the transition state of the gas-phase oxidative addition Rh(Me-amd)(CO)2 + HI → RhH(Me-amd)I(CO)2 (singlet path; Me-amd: N,N'-dimethylacetamidinate) was studied in ωB97X-D3(BJ), where its imaginary-mode wavenumber (magnitude) equals 191 cm-1 and its sum of Hirshfeld charges on the atoms of the first reactant equals 0.20 e.
Within CCSD(T)//ωB97X-D3(BJ), the protonolysis reaction AlH(CH₃)₂ + (CH₃)₂NNH₂ → Al(CH₃N(CH₃)NH)(CH₃)₂ + H₂ in the gas phase is found to have a ΔH of reaction at 298 K of -101.1 kJ mol⁻¹.
An N atom (bonded to 2 C and Sn, and to Si of the surface) of intact adsorbed Sn(NMe2)4 on α-cristobalite SiO₂(101) slab with a surface F density of 4.9 atoms/nm² (coverage 0.61 × 10¹⁴ cm⁻²) was studied in HSE06 ΔSCF on r²SCAN+rVV10 geometries (remark: not checked against measurements), where its N 1s core-electron binding energy shift (ΔCEBE) relative to N attached to 2 C and one Sn in gaseous Sn(N(CH3)2)4 equals 2.07 eV.
An ordered monolayer of the thiol C8H18S (R-SH → RS* + ½ H2, R = octyl) on bare (001) face of tetragonal W₂N adopting the β-Mo₂N structure (1-molecule cell, 5.46 molecules/nm²) was studied in optB88-vdW on rev-vdW-DF2 geometries (remark: this kind of calculation missed its lab check; such changes were mostly too negative; noisy by about 0.05 eV), where its work function shift relative to the uncoated surface equals -0.86 eV.
Within DFT-HSE06, the Mg_{Al}–N_{O} complex in theta-Al₂O₃ (defect charge +1, electron spin 1/2, O site with 3 O–Al bonds averaging 1.83 Å and Al site with 6 Al–O bonds averaging 1.93 Å, symmetry approx. C1) is found to have a spin population summed over all Al atoms of 0.01 electrons, a spin population summed over all Mg atoms of 0.01 electrons, a spin population summed over all N atoms of 0.72 electrons and a spin population summed over all O atoms of 0.27 electrons.
A surface Ge atom (bonded to 3 Ge, and to Zr of the adsorbate; 0.2 Å below the adsorbate-free surface's top heavy atom; one of 2 alike) beside intact adsorbed Zr(NMe2)4 on bare Ge(100) in the p(2×2) buckled-dimer reconstruction (coverage 0.78 × 10¹⁴ cm⁻²) was studied in r²SCAN+rVV10, where its length of the shortest germanium–germanium bond equals 2.47 Å, its max. Ge-Ge bond distance equals 2.54 Å and its substrate–adsorbate bond distance d(Ge–Zr) equals 3.11 Å.
Within DD-RSH-CAM, Ge_{Cd} in Mg₃CdTe₄ in P4̄3m (ordered alloy) is found to have a zero-phonon line for electron capture in charge state +1 of 1.95 eV, an E_rel (e⁻ capture at q = +1) of 0.41 eV, an average vibrational quantum for electron capture by a centre of charge +1 of 22 meV, a Huang–Rhys factor (lower bound) for electron capture in the +1 charge state of 19.0, a classical barrier for nonradiative electron capture in the +1 charge state of 1.46 eV and an emission peak energy for radiative electron capture in charge state +1 of 1.54 eV.
the aqueous cleavage of the Sn-O bond of Sn(OH)3-OIn(OH)2(H2O) (a cluster model of an oxide of In, Ga, Zn or Sn, such as IGZO or ITO) by H2O2 (keeping its O-O bond) (1 M etchant, 3 more waters treated explicitly, bond from the metal to the incoming group forms first) was studied in LC-ωPBE-D3(BJ)/SMD//B3LYP-D4 (remark: this method missed its lab check; the metal has fewer neighbors than in many solids, so may react far more easily than its film; the metal may hold too few waters; ωB97M-V's barriers on metals are below measured ones; forms with a further bridge, which can be much lower, were left out), where its Gibbs free energy of activation ΔG‡ at 25 °C for the greatest climb from the reactants or any previously reached minimum equals 50.1 kJ mol⁻¹ and its lg(k/s⁻¹) per bond from Eyring theory at 25 °C and c(etchant) = 1 mol/L equals 4.0.
a free-standing (001) film of 6 cation layers cut from monoclinic (P21/c) Hf0.5Zr0.5O2 (Hf and Zr in alternate planes, 2×1 cell, bare, doped with 2 Nd for Hf and 1 O vacancy per 53 Å² cell, dopants in the middle layers) was studied in PBEsol on r²SCAN+rVV10 geometries (remark: not checked against measurements), where its solution energy of Nd taking up hexagonal Nd₂O₃ and giving off monoclinic HfO₂ equals 0.363 eV per Nd.
Within r²SCAN+rVV10, the etch step *Hf + *OH + HF(g) + NH3(g) → *Hf-F + H2O(g) + NH3(g) (HF turning OH into H2O, with NH3 as the proton's relay) on amorphous HfO₂ with an OH coverage of 6.7 nm⁻² (simulation cell with a 1.19 nm² cross-section parallel to the surface) (remark: one patch of a glass that a learned potential made; the saddle covers only a later part of the step) is found to have an O-Hf interatomic distance at the saddle point, longer of two bonds the reaction breaks of 3.91 Å and a lower bound for the TS imaginary mode (magnitude) of 136 cm-1.
[Mg(C₂H₇O₇P₂)(H₂O)₄]⁺ in aqueous solution (octahedral, singlet, ligand bound by 2 phosphoryl O, protonated at alcohol O and phosphoryl O ×3; ligand, in any protonation state: 1-hydroxyethane-1,1-diphosphonate) was studied in ωB97M-V/SMD//B3LYP-D4 with no outer waters, where its HOMO level equals -10.214 eV, its orbital energy of the possibly diffuse LUMO equals 0.420 eV, its Gibbs energy of solvation in a continuum solvent equals -366.0 kJ mol⁻¹ and its magnitude of the dipole moment with the center of mass as origin equals 17.67 D.
Within LAK on r²SCAN geometries, an O atom (bonded to 1 Ga and 2 Zn; 2.58 Å from the defect) at interstitial H (charge -1; as H on metal; nearest metals Zn at 1.6 Å, Zn at 1.7 Å, Zn at 2.3 Å, Zn at 2.5 Å and Ga at 2.9 Å) in amorphous gallium zinc oxide with an atomic Ga:Zn ratio of 1:2 (remark: such values missed their lab check; a learned potential made the glass; usually not the lowest form at this charge) is found to have a nuclear quadrupole coupling constant C_Q of ¹⁷O of 4.16 MHz.
Within DFT-r2SCAN, an O atom (bonded to 2 In and 2 Ga at 1.85 to 2.44 Å) in amorphous indium gallium oxide with an atomic In:Ga ratio of 3:1 (melt-quench model no. 8, without defects) (remark: such values missed their lab check; a learned potential made the glass) is found to have a nuclear quadrupole coupling constant C_Q of ¹⁷O of 2.84 MHz and an electric field gradient asymmetry parameter of 0.75.
Within LAK on r²SCAN geometries, an In atom (bonded to 5 O; to 6 O without the defect; 3.83 Å from the defect) at an O vacancy holding one H (charge -1; as H on metal; the missing O was bonded to 1 In and 2 Ga; nearest metals Ga at 1.7 Å, In at 2.0 Å, Ga at 3.0 Å, Ga at 3.5 Å and Ga at 3.5 Å) in amorphous In-Ga oxide (In:Ga = 1:1) (remark: such values missed their lab check, which had only other elements; a learned potential made the glass; it may ionize in a larger cell; metals trap two of the electrons, and in HSE06 such forms are almost never as stable as charge +1; includes a lasting rearrangement of the glass) is found to have a ¹¹⁵In NQCC (C_Q) of 341 MHz.
the reaction SiH2Cl2* → SiH2Cl* + Cl* on Si-terminated IrSi(011) (axes b < a < c) precovered with 8.9 Cl per nm² (1.57 nm² cell) was studied in RPBE//rev-vdW-DF2 (remark: the layer rearranges into a higher form than its reference, and a lower one may exist; the clean surface's value is doubtful), where its ETS(covered) − ETS(clean), both relative to the gas phase equals 2.04 eV.
a shorted capacitor of polar (Pca21) HfO2 (001) between W(110) electrodes (8 cation planes thick, bcc W strained to fit the film, abrupt single-domain model, polarization counted from cubic fluorite, with 1/2 H added for each outermost cation at its top interface, polarized away from the top interface) was studied in PBEsol on r²SCAN+rVV10 geometries (remark: not checked against measurements; includes any change in the interface's reconstruction), where its hydrogenation energy of the interface relative to the stoichiometric one, referenced to H₂ at 0 K, uncorrected equals -0.53 eV per H added.
Within HSE06 on r²SCAN geometries, an O atom (bonded to 2 Ga and 2 Zn; to 2 Ga and 1 Zn without the defect; 3.21 Å from the defect) at interstitial H (charge -1; as a hydroxyl; nearest metals Ga at 2.5 Å, Zn at 2.6 Å, Zn at 2.7 Å, Ga at 2.7 Å and Ga at 3.6 Å) in amorphous gallium zinc oxide with an atomic Ga:Zn ratio of 1:1 (remark: such values missed their lab check; a learned potential made the glass; metals trap two of the electrons; includes a lasting rearrangement of the glass) is found to have a nuclear quadrupole coupling constant C_Q of ¹⁷O of 2.63 MHz.
Within harmonic transition-state theory on optB88-vdW//rev-vdW-DF2, the reaction AlCpI* → Al(Cp)* + I* on Al/Rh-terminated RhAl(110) (remark: the same calculation in rev-vdW-DF2 missed its lab check on barriers; an adsorbate's ring lies on the surface, and has nearly left its metal; the barrier may be far too high, as the path may not begin at the reactant's lowest pose) is found to have a 200 °C forward rate constant, log10(k/s⁻¹) of 10.7, a 300 °C forward rate constant, log10(k/s⁻¹) of 11.3 and a 400 °C forward rate constant, log10(k/s⁻¹) of 11.7.
Within harmonic transition-state theory on RPBE//rev-vdW-DF2, the reaction Ti(cyclo[CCHCHCHCHCH])(C6H6)* → Ti(C6H6)* + cyclo[CCHCHCHCHCH]* on Si/Ti-terminated C54-TiSi2(131) (axes a < b < c) is found to have a 200 °C forward rate constant, log10(k/s⁻¹) of 5.4, a 300 °C forward rate constant, log10(k/s⁻¹) of 6.7, a 400 °C forward rate constant, log10(k/s⁻¹) of 7.6 and a base-10 logarithm of the per-site reverse rate constant in s⁻¹ at 300 °C and unit coverages of 6.9.
Within r²SCAN+rVV10, FE o-phase ZrO₂ (Pca2_1) containing substitutional Al (12.5% of cations, filling adjacent bc cation planes in turn) and compensating O vacancies (3.12% of O sites) (mechanically free Zr₂₈Al₄O₆₂ cell, single-domain switching by way of Pbcm, oxygen traversing the cation layers) (remark: the polar phase is strongly distorted) is found to have a transition-state volume per cation of 32.41 Å^3 and a computed E_gap (at the transition state) of 3.3 eV.
Within DFT-r2SCAN, an O atom (bonded to 4 In; 3.77 Å from the defect) at interstitial H (charge -1; as H on metal; nearest metals In at 1.8 Å, In at 2.2 Å, Ga at 3.0 Å, Zn at 3.6 Å and In at 3.7 Å) in amorphous phase of In-Ga-Zn-O with 3:2:1 cation stoichiometry (remark: not checked against measurements; a learned potential made the glass; usually not the lowest form at this charge; includes a lasting rearrangement of the glass; without the cell's charged background, about 0.2 eV higher per unit of positive charge; with the core hole its sign may differ) is found to have an initial-state oxygen 1s core-electron binding energy minus its mean value in the film without defects of -0.17 eV and an initial-state O 1s core-level binding energy shift relative to the same atom in the defect-free structure of 0.04 eV.
an individual Ta atom on an uncovered InP(110) substrate was studied in DFT-PBEsol (remark: the same calculation in r2SCAN+rVV10 missed its lab check on barriers; the adatom is only metastable, as it can enter the surface; the adatom is metastable, as it's lower once it enters or rearranges the surface; it may sink or react before it hops; it lies within the top layers, so is no ordinary adatom), where its adatom migration barrier for hopping in the most favourable direction equals 1.802 eV.
The ligand transfer F* + HBr → Br* + HF, which hands Br to a top Zr atom (originally bonded to 6 F) on β-ZrF₄ (100) surface (simulation cell with a 1.54 nm² cross-section parallel to the surface) was studied in ωB97M-V//r²SCAN+rVV10 (remark: r2SCAN+rVV10 missed its lab check on barriers; a barrierless path may exist), where its activation barrier relative to the adsorbed state equals 0.69 eV, its transition-state energy relative to the separated reactants equals 0.12 eV and its reverse barrier height referenced to the adsorbed products equals 0.31 eV.
Within DD-r²SCAN, As on Si's site next to interstitial Si in diamond cubic Si in Fd-3m (net spin 0 μB at charge +3 and 1 μB at charge +2) (remark: one charge is never the lowest (negative U); the pair isn't bound at some charges; such values missed their lab check) is found to have a reorganization energy in charge state +3, from the optimized geometry of charge state +2 of 0.36 eV, a Huang–Rhys factor S for relaxation in charge state +3 from the geometry of charge state +2 of 18, an effective phonon energy ħΩ in charge state +3, along the +3/+2 configuration coordinate of 21 meV, a reorganization energy in charge state +2, from the optimized geometry of charge state +3 of 0.26 eV, a Huang–Rhys factor S for relaxation in charge state +2 from the geometry of charge state +3 of 12 and an effective phonon energy ħΩ in charge state +2, along the +3/+2 configuration coordinate of 21 meV.